Simulation summary

Compound, Space group, Method, Result
ilmenite-type ZnSnO3, -, "r2SCAN, averaged at 300 K, over all directions", average hole effective mass 3.46 m_0
YTa3O9, P21/m, "a calculation of effective masses (r2SCAN on HSE06's structure, without spin-orbit coupling)", average hole effective mass 2.91 m_0; hole effective mass in the lightest direction 1.52 m_0; hole effective mass in the heaviest direction 12.59 m_0; density of states effective mass of holes m_dh 9.24 m_0; splitting between the top two valence bands at the VBM 0.12 eV; smallest energy separation to the next band among states near the valence band maximum 0.00 eV
PbBi2Se4, R-3m, "r2SCAN+rVV10, without spin-orbit coupling, averaged at 300 K, over all directions", average hole effective mass 0.38 m_0
MgAl2Se2S2, R-3m, "r2SCAN+rVV10, averaged at 300 K", average hole effective mass 2.82 m_0
MgPo, F-43m, "r2SCAN, averaged at 300 K, over all directions", average hole effective mass 0.85 m_0
MgTiF6, R-3, "r2SCAN+U+rVV10, without spin-orbit coupling, averaged at 300 K, over all directions", average hole effective mass 12.75 m_0
MgAl2Se4, R-3m, "r2SCAN+rVV10, averaged at 300 K", average hole effective mass 2.18 m_0
Ag2SnTe2S, Cmc21, "r2SCAN+rVV10, averaged at 300 K", average hole effective mass 1.10 m_0